Calculated properties

Formula; Space group; System; Method; Theoretical band gap [eV]; measured
Na3As-type Li₃P; -; P = 12 GPa; HSE06@PBE; 0.99; -
Y₂ZnSb; Amm2; -; HISS+SOC; 0.00; -
MgZn₂S₃; P3m1; -; r²SCAN; 2.93; -
TaTiRu₁₀; Imm2; -; HSE12s; 0.00; -
cadmoselite (CdSe); -; -; HISS; 1.93; band gap = 1.8 eV (295 K)
Fe₄Ga₃; I4/mmm; -; HSE; 0.00; -
SrRu₂GeP; I4mm; -; HISS+SOC; 0.00; -
AgSr₂LaSe₄; P2/m; keeping the NaSr₂LaSe₄ lattice; r²SCAN; 1.48; -
ordered Ga₀.₅Al₀.₅N; R3m; uniaxial strain ε = +1% along [112̄0]; HSE; 3.95; -
SnO₂; Pmn2₁; -; HSE; 2.48; SnO2 (phase not stated): band gap = 3.5 eV (before swift heavy ion irradiation)
Nb₃Ru₂Cu; P4/mmm; -; HSE; 0.00; -
LaIrSn₃; I4mm; -; rMS-RPBEl; 0.00; -
KTaAs2; I-42d; +0.8% biaxial strain in the (001) plane; r²SCAN; 0.85; -
Zr3C2; C2/m; on the lattice of Ti3C2; HISS+SOC; 0.00; -
CsLiHgTe₂; I4̄m2; -; mTASK; 1.78; -
VIr; I41/amd; on the lattice of TaIr; HISS; 0.00; -